| Crystal | Space group | System | Theory | Remark | Result |
|---|---|---|---|---|---|
| bare, unpassivated (110) InP | - | O atom (bonded to H and C) of intact adsorbed HCOOH, surface concentration Γ = 0.68 nm⁻² | r²SCAN ΔSCF on r²SCAN+rVV10 geometries | not checked against measurements; less sure, as electrons probably drifted into a level that the hole pulls down | O 1s binding energy shift relative to O bonded to H and C in gas-phase HCOOH -1.92 eV; final-state (screening) part of the O 1s shift relative to O bonded to H and C in gaseous HCOOH -2.55 eV |
| monoclinic zirconia | P21/c | defect pair of hydrogen in an interstitial position and a hafnium-for-zirconium substitution, charge +1, atom: O with 1 H at 0.98 Å, 1 Hf at 2.18 Å, 2 Zr at 2.22 to 2.31 Å and 1 O at 2.60 Å, 1.0 Å from the defect | r²SCAN ΔSCF | such values missed their lab check | O 1s BE shift referenced to the same crystallographic site in the pristine host 2.45 eV; ΔE_B(O 1s) relative to the perfect-crystal O site average 2.23 eV; initial-state contribution to the O 1s core-level shift relative to the same site in the perfect crystal 1.64 eV; core-hole screening component of the oxygen 1s XPS chemical shift vs. the same crystallographic site in the defect-free crystal 0.81 eV |
| a-GaZnO (Ga:Zn = 1:1) | - | O atom (neighbours Ga at 1.86 Å (which has 4 O), Ga at 1.88 Å (4 O), Zn at 2.04 Å (4 O); 3.5 Å from the defect) at an O vacancy (charge 0; the missing O was bonded to 2 Ga and 1 Zn; nearest metals Ga at 1.2 Å, Ga at 1.7 Å, Zn at 2.7 Å, Ga at 3.1 Å and Zn at 3.3 Å) | r²SCAN ΔSCF | not checked against measurements; a learned potential made the glass | O 1s binding energy relative to the average for oxygen in the defect-free film 0.27 eV |
| corundum (alumina) | - | defect pair of a silicon-for-aluminum substitution and a lanthanum-for-aluminum substitution, charge +1, atom: O with 1 Si at 1.84 Å, 2 Al at 1.85 to 1.92 Å and 1 La at 2.52 Å, 1.8 Å from the defect | r²SCAN ΔSCF | such values missed their lab check | E_B(O 1s) − E_B(O 1s, perfect crystal) 0.30 eV; O 1s initial-state CLS vs. defect-free bulk 0.51 eV; final-state contribution to the O 1s core-level shift relative to the perfect crystal -0.21 eV |
| beta-gallium oxide | - | defect pair of the gallium vacancy and an indium-for-gallium substitution, charge -3, on the Ga site with 4 O at 1.84 to 1.87 Å, the Ga site with 4 O at 1.84 to 1.87 Å, the Ga site with 4 O at 1.84 to 1.87 Å and the Ga site with 6 O at 1.94 to 2.08 Å, atom: O with 3 Ga at 1.98 to 2.02 Å and 1 In at 2.11 Å, 1.9 Å from the defect | HSE06 ΔSCF on r²SCAN geometries | such values missed their lab check | O 1s BE shift referenced to the same crystallographic site in the pristine host -1.51 eV; ΔE_B(O 1s) relative to the perfect-crystal O site average -1.41 eV |
| A-lanthanum oxide | - | defect pair of the oxygen vacancy and a strontium-for-lanthanum substitution, charge +1, on the O site with 4 La at 2.37 to 2.45 Å, atom: O with 5 La at 2.63 to 2.78 Å and 1 Sr at 2.68 Å, 2.7 Å from the defect | HSE06 ΔSCF on r²SCAN geometries | such values missed their lab check | O 1s BE shift referenced to the same crystallographic site in the pristine host -0.02 eV; ΔE_B(O 1s) relative to the perfect-crystal O site average -0.28 eV |
| TiN(001)–amorphous ZrO2–TiN(001) junction with O added at an areal density of 5.2 nm⁻² | - | added O atom (bonded to 5 Ti at 2.10 to 2.22 Å; 2.3 Å into the electrode from the electrode's outer plane) at interstitial O (2.3 Å into the electrode from the electrode's outer plane) in a stack | PBEsol ΔSCF on r²SCAN geometries | atoms' shifts narrowly missed their lab check; one small model of the interface; includes a wider rearrangement of the stack; atoms move off their sites; the shift's zero is unsure by a few tenths of an eV; includes this model's interface dipole | O 1s core-level shift relative to the mean binding energy 3 to 5.5 Å from the metal in defect-free amorphous ZrO2 0.87 eV; frozen-orbital (initial-state) contribution to the O 1s BE shift relative to the mean line of defect-free amorphous ZrO2 at 3–5.5 Å from the metal 1.52 eV; final-state component of the O 1s CLS vs. the mean line in defect-free a-ZrO2 at 3–5.5 Å from the metal -0.65 eV |
| bare zinc-blende ZnS(110) | - | O atom (bonded to H and C, and to Zn of the surface; donating an H bond to S) of intact adsorbed MeOH, coverage 0.82 per nm² | PBEsol ΔSCF on r²SCAN+rVV10 geometries | not checked against measurements | O 1s core-electron binding energy shift (ΔCEBE) relative to O bonded to H and C in an isolated methanol molecule -0.36 eV |
| a-GaZnO (Ga:Zn = 1:5) | - | O atom (neighbours Zn at 1.95 Å (which has 3 O), Zn at 1.97 Å (4 O), Zn at 2.02 Å (4 O), Zn at 2.02 Å (4 O); 2.99 Å from the defect) at an O vacancy (charge 0; the missing O was bonded to 2 Ga and 1 Zn; nearest metals Ga at 1.5 Å, Ga at 1.5 Å, Zn at 2.1 Å, Zn at 3.0 Å and Zn at 3.4 Å) | r²SCAN ΔSCF | not checked against measurements; a learned potential made the glass | O 1s binding energy relative to the average for oxygen in the defect-free film 0.13 eV |
| amorphous SiO2 on the (001) surface of β-Ga2O3 | - | O atom (bonded to 2 Si at 1.62 to 1.63 Å with an angle of 130°; 6.2 Å into the amorphous SiO2 from the interface) in a stack | PBEsol ΔSCF on HSE06 geometries | atoms' shifts narrowly missed their lab check; one small model of the interface; includes this model's interface dipole | O 1s core-level shift (CLS) referenced to the mean binding energy within the β-phase Ga2O3 0.82 eV; initial-state part of the O 1s shift (relative to the mean line inside the β-Ga2O3) -0.64 eV; final-state (screening) part of the O 1s shift (relative to the mean line inside the β-Ga2O3) 1.46 eV |
| a-InGaO (In:Ga = 1:1) | - | O atom (neighbours Ga at 1.94 Å (which has 3 O), In at 2.13 Å (5 O), In at 2.17 Å (6 O); 2.64 Å from the defect) at an O vacancy holding one H (charge -1; as H on metal; the missing O was bonded to 2 In and 2 Ga; nearest metals Ga at 1.9 Å, In at 2.1 Å, In at 2.2 Å, Ga at 2.3 Å and Ga at 3.6 Å) | r²SCAN ΔSCF | not checked against measurements; a learned potential made the glass; metals trap two of the electrons, and in HSE06 such forms are almost never as stable as charge +1; without the cell's charged background, about 0.2 eV higher per unit of positive charge | O 1s binding energy relative to the average for oxygen in the defect-free film -1.13 eV |
| heterostructure of SiO2 on 4H-SiC with (1-100) substrate orientation | - | O atom (bonded to 1 C at 1.46 Å and 1 Si at 1.66 Å with an angle of 108°; 6.2 Å from the defect's centre; 1.0 Å into the amorphous SiO2 from the interface) at interstitial H (charge +1; 1.3 Å into the amorphous SiO2 from the interface) in a stack | r²SCAN ΔSCF on HSE06 geometries | atoms' shifts narrowly missed their lab check; one small model of the interface | O 1s chemical shift from the average binding energy in the bulk-like region of the amorphous SiO2 in the absence of the defect -0.30 eV |
| m-HfO2(010) between Pt(111) electrodes | - | O atom (bonded to 4 Hf at 2.14 to 2.25 Å; 3.6 Å from the defect's centre; 4.2 Å into the monoclinic HfO2(010) from the electrode's outer plane) at F on O's site (2.4 Å into the monoclinic HfO2(010) from the electrode's outer plane) in a stack | LAK ΔSCF on r²SCAN geometries | atoms' shifts narrowly missed their lab check; one small model of the interface | ΔBE (O 1s, same atom, with defect minus without) 0.18 eV |
| SiO2 on the (001) surface of Si0.5Ge0.5 constrained in plane to the silicon lattice | - | O atom (bonded to 2 Si at 1.64 to 1.66 Å with an angle of 161°; 2.6 Å from the defect's centre; 2.9 Å into the amorphous SiO2 from the interface) at an O vacancy (charge 0; 2.2 Å into the amorphous SiO2 from the interface) in a stack | HSE06 ΔSCF | atoms' shifts narrowly missed their lab check; one small model of the interface; the alloy is an ordered stand-in | O 1s chemical shift from the average binding energy in the bulk-like region of the amorphous SiO2 in the absence of the defect -0.22 eV |
| a-InZnO (In:Zn = 1:3) | - | O atom (neighbours Zn at 1.81 Å (which has 3 O), Zn at 1.88 Å (4 O), Zn at 2.06 Å (4 O), Zn at 2.07 Å (4 O); 2.76 Å from the defect) at an O vacancy (charge +2; the missing O was bonded to 1 In and 3 Zn; nearest metals Zn at 2.4 Å, In at 2.4 Å, Zn at 2.5 Å, Zn at 2.7 Å and Zn at 2.9 Å) | HSE06 ΔSCF on r²SCAN geometries | not checked against measurements; a learned potential made the glass; without the cell's charged background, about 0.2 eV higher per unit of positive charge | O 1s binding energy relative to the average for oxygen in the defect-free film 0.71 eV |
| a-InZnO (In:Zn = 2:1) | - | O atom (neighbours Zn at 1.92 Å (which has 4 O), Zn at 1.93 Å (4 O), Zn at 1.95 Å (4 O), Zn at 1.99 Å (4 O)), defect-free, melt-quenched sample 3 | r²SCAN ΔSCF | not checked against measurements; a learned potential made the glass | O 1s binding energy relative to the average for oxygen in the defect-free film 0.65 eV |
| clean monoclinic HfO2(001) surface | - | O atom (bonded to H and C, and to Hf of the surface; donating an H bond to O) of intact adsorbed hexafluoroacetylacetone (enol), surface concentration Γ = 0.95 nm⁻² | PBEsol ΔSCF on r²SCAN+rVV10 geometries | not checked against measurements; the surface is metastable, as it has a lower form; at best metastable, as a reacted form is lower; a bond of the surface opens | O 1s core-level shift (CLS) vs. O bonded to H and C in gas-phase Hhfac -1.95 eV |
| HfO2/SiO2/(001) Si heterostructure | - | O atom (bonded to 3 Hf at 1.99 to 2.68 Å; 2.5 Å from the defect's centre; 3.3 Å into the amorphous HfO2 from the SiO2/HfO2 interface nearest the channel's upper face) at an O vacancy (charge 0; 1.6 Å into the amorphous HfO2 from the SiO2/HfO2 interface nearest the channel's upper face) in a stack | PBEsol ΔSCF on HSE06 geometries | atoms' shifts narrowly missed their lab check; one small model of the interface; atoms move off their sites; the defect has rebonded away from its first site; a final state kept from drawing electrons into an empty level; without the defect, a final state kept from drawing electrons into an empty level | ΔBE (O 1s, same atom, with defect minus without) -0.76 eV; initial-state component of the O 1s CLS vs. the same atom in the defect-free cell -0.68 eV; core-hole screening contribution to the O 1s shift with respect to the same atom in the absence of the defect -0.08 eV |
| clean Mo(110) surface | - | O atom (bonded to C) of intact adsorbed Co(CO)3(NO), surface concentration Γ = 0.89 nm⁻² | PBEsol ΔSCF on r²SCAN+rVV10 geometries | not checked against measurements; a charge-transfer final state, so the main line may lie higher | ΔBE(O 1s) vs. O bonded to C in Co(CO)3(NO)(g) (adsorbate-free surface work function Φ added) -2.90 eV |
| a-HfO2 on monolayer WS2 | - | O atom (bonded to 3 Hf at 2.01 to 2.17 Å; 2.5 Å from the defect's centre; 4.1 Å into the amorphous HfO2 from the interface) at an O vacancy (charge 0; 3.2 Å into the amorphous HfO2 from the interface) in a stack | HSE06 ΔSCF on HSE06+D3(BJ) geometries | atoms' shifts narrowly missed their lab check; one small model of the interface | O 1s chemical shift from the average binding energy in the bulk-like region of the amorphous HfO2 in the absence of the defect -0.02 eV |
| amorphous Al2O3 with an amorphous ZrO2 overlayer | - | O atom (bonded to 2 Zr at 1.94 to 1.96 Å with an angle of 164°; 2.5 Å from the defect's centre; 3.3 Å into the amorphous ZrO2 from the interface) at an O vacancy (charge +1; spin moment 1 μB; 5.7 Å into the amorphous ZrO2 from the interface) in a stack | PBEsol ΔSCF on HSE06 geometries | atoms' shifts narrowly missed their lab check; one small model of the interface; the mean of any spin-split line | O 1s chemical shift from the average binding energy in the bulk-like region of the amorphous ZrO2 in the absence of the defect 0.03 eV |
| (0001)-oriented wurtzite-phase ZnO, surface-hydroxylated to 5.6 bridging OH groups/nm² | - | O atom (in OH; bonded to H, and to 3 Zn of the surface) of reacted HCOOH (split into OH (on Zn) and CHO (on O and Zn)), surface concentration Γ = 0.92 nm⁻² | HSE06 ΔSCF on r²SCAN+rVV10 geometries | not checked against measurements; the slab has an unscreened polarization field; other products may be lower | O 1s binding energy shift relative to O bonded to H and C in gas-phase HCOOH -6.35 eV |
| amorphous In-Ga-Zn-O (In:Ga:Zn = 3:2:1) | - | O atom (neighbours Ga at 1.90 Å (which has 4 O), In at 2.28 Å (5 O), In at 2.34 Å (6 O), In at 2.35 Å (5 O); 2.48 Å from the defect) at an O vacancy (charge 0; the missing O was bonded to 4 In; nearest metals In at 1.7 Å, In at 2.1 Å, In at 2.1 Å, In at 2.3 Å and Ga at 3.3 Å) | r²SCAN ΔSCF | not checked against measurements; a learned potential made the glass | O 1s binding energy relative to the average for oxygen in the defect-free film -0.24 eV |
| amorphous In-Ga-Zn oxide (In:Ga:Zn = 3:1:1) | - | O atom (of a hydroxyl; neighbours In at 2.13 Å (which has 5 O), In at 2.16 Å (5 O); H at 0.983 Å; 0.98 Å from the defect) at interstitial H (charge -1; as a hydroxyl; nearest metals In at 2.4 Å, In at 2.7 Å, In at 2.7 Å, In at 3.0 Å and Ga at 3.2 Å) | LAK ΔSCF on r²SCAN geometries | a learned potential made the glass; the structure isn't a minimum in HSE06; it may ionize in a larger cell; metals trap two of the electrons, and in HSE06 such forms are almost never as stable as charge +1; without the cell's charged background, about 0.2 eV higher per unit of positive charge | O 1s binding energy relative to the average for oxygen in the defect-free film 1.38 eV |